With HSE06 (partly with r²SCAN force constants) + T-matrix and Boltzmann transport, we obtain for Cr on C's site in C (Fd-3m) (charge -1, 1 unpaired electron, no free-carrier scattering, 1e20 defects/cm³) (remark: the same calculation in r2SCAN missed its lab check on dopants that give free carriers; leaves out scattering by the defect's spin or reorientation; rough, as its electronic state depends on the k-points) a lattice thermal conductivity at room temperature with a boundary scattering length of 20 nm of 63.5 W m-1 K-1, a lattice thermal conductivity at room temperature with a boundary scattering length of 100 nm of 170 W m-1 K-1 and a lattice thermal conductivity at room temperature with a boundary scattering length of 1000 nm of 325 W m-1 K-1.

Calculations on Re on the Mg site in periclase (MgO) (charge state -1, free-carrier scattering neglected, defect concentration 1 × 10²⁰ cm⁻³) with r²SCAN + T-matrix and Boltzmann transport (remark: this method missed its lab check on dopants that give free carriers; the defect's scattering is probably a little low) yield a phonon thermal conductivity at room temperature with defect-induced force-constant changes but no mass difference of 37.8 W m-1 K-1.

Calculations on a Na interstitial defect in zinc-blende InP (F-43m, No. 216) (charge state +1, free-carrier scattering neglected, defect concentration 1 × 10²⁰ cm⁻³) with r²SCAN + T-matrix and Boltzmann transport (remark: this method missed its lab check on dopants that give free carriers; the defect's scattering is probably a little low) yield a κ$_{L}$ (300 K, massless defect, IFC perturbation only) of 36.6 W m-1 K-1.

With HSE06 (partly with r²SCAN force constants) + T-matrix and Boltzmann transport, we obtain for Cu on Zn's site in wurtzite ZnO (P63mc) (charge +1, 2 unpaired electrons, no free-carrier scattering, 1e20 defects/cm³) (remark: the same calculation in r2SCAN missed its lab check on dopants that give free carriers; the defect's scattering is probably a little low; leaves out scattering by the defect's spin or reorientation; the change in the bonds probably reaches beyond the atoms calculated; from a small supercell, whose images affect the defect strongly) a lattice thermal conductivity perpendicular to the c axis at room temperature of 34.6 W m-1 K-1 and a lattice thermal conductivity along the c axis at room temperature of 39.4 W m-1 K-1.

Calculations on vanadium on the Al site in α-Al$_{2}$O$_{3}$ (R-3c, No. 167) (charge state +2, free-carrier scattering neglected, defect concentration 1 × 10²⁰ cm⁻³) with PBEsol (partly with r²SCAN force constants) + T-matrix and Boltzmann transport (remark: the same calculation in r2SCAN missed its lab check on dopants that give free carriers; the defect's scattering is probably a little low) yield a lattice thermal conductivity perpendicular to the c axis at room temperature of 29.7 W m-1 K-1 and a lattice thermal conductivity along the c axis at room temperature of 30.2 W m-1 K-1.

With PBEsol (partly with r²SCAN force constants) + T-matrix and Boltzmann transport, we obtain for Mn on the In site in c-In$_{2}$O$_{3}$ (In site of C2 symmetry, q = +1, 3 unpaired e⁻, no free-carrier scattering, n$_{d}$ = 1×10²⁰ cm⁻³) (remark: the same calculation in r2SCAN missed its lab check on dopants that give free carriers; the defect's scattering is probably a little low; leaves out scattering by the defect's spin or reorientation) a phonon thermal conductivity at room temperature with defect-induced force-constant changes but no mass difference of 12.0 W m-1 K-1.

With r²SCAN + T-matrix and Boltzmann transport, we obtain for Ta on the C site in 4H-CSi (P6$_{3}$mc, No. 186) (polytype 4H, C k-site, q = +2, 1 unpaired e⁻, Ta relaxed off-site, carrier scattering excluded, N$_{def}$ = 1E20/cm³, directional avg.) (remark: this method missed its lab check on dopants that give free carriers; the defect's scattering is probably a little low; leaves out scattering by the defect's spin or reorientation) a phonon thermal conductivity at room temperature with defect-induced force-constant changes but no mass difference of 182 W m-1 K-1.

Calculations on interstitial Na in wurtzite GaN (P63mc) (charge +1, no free-carrier scattering, 1e20 defects/cm³, averaged over directions) with PBEsol (partly with r²SCAN force constants) + T-matrix and Boltzmann transport (remark: the same calculation in r2SCAN missed its lab check on dopants that give free carriers; the defect's scattering is probably a little low) yield a κ$_{L}$ (300 K, massless defect, IFC perturbation only) of 137 W m-1 K-1.

Calculations on vanadium on the In site in zinc-blende AsIn (neutral defect with 2 unpaired electrons, concentration 1 × 10²⁰ cm⁻³) with PBEsol (partly with r²SCAN force constants) + T-matrix and Boltzmann transport (remark: the same calculation in r2SCAN missed its lab check; leaves out scattering by the defect's spin or reorientation; the host's gap nearly or wholly closes in this functional) yield a lattice thermal conductivity at room temperature with a boundary scattering length of 20 nm of 2.67 W m-1 K-1, a lattice thermal conductivity at room temperature with a boundary scattering length of 100 nm of 5.23 W m-1 K-1 and a lattice thermal conductivity at room temperature with a boundary scattering length of 1000 nm of 9.75 W m-1 K-1.

Calculations on Sr on the Si site in beta-N$_{4}$Si$_{3}$ (orientationally averaged, 1×10²⁰ cm⁻³ defects in the -2 charge state, Sr displaced on relaxation into an interstitial–vacancy-like pair, without phonon–carrier scattering) with r²SCAN + T-matrix and Boltzmann transport (remark: this method missed its lab check on dopants that give free carriers; this method makes the pure crystal's conductivity far too high) yield a κ$_{lat}$ at room temperature with the defects modeled as pure mass disorder of 106 W m-1 K-1.

With r²SCAN + T-matrix and Boltzmann transport, we obtain for La on Be's site in wurtzite BeO (P63mc) (charge +1, no free-carrier scattering, 1e20 defects/cm³, averaged over directions) (remark: this method missed its lab check on dopants that give free carriers; the defect's scattering is probably a little low) a lattice thermal conductivity at room temperature with a boundary scattering length of 20 nm of 38.4 W m-1 K-1, a lattice thermal conductivity at room temperature with a boundary scattering length of 100 nm of 72.6 W m-1 K-1 and a lattice thermal conductivity at room temperature with a boundary scattering length of 1000 nm of 97.7 W m-1 K-1.

With r²SCAN + T-matrix and Boltzmann transport, we obtain for Pb on the Ga site in beta-Ga$_{2}$O$_{3}$ (octahedral Ga site, +1 charge state, free-carrier scattering neglected, defect concentration 1×10²⁰ cm⁻³, directionally averaged) (remark: this method missed its lab check on dopants that give free carriers) a κ$_{lat}$ at room temperature with the defects modeled as pure mass disorder of 15.1 W m-1 K-1.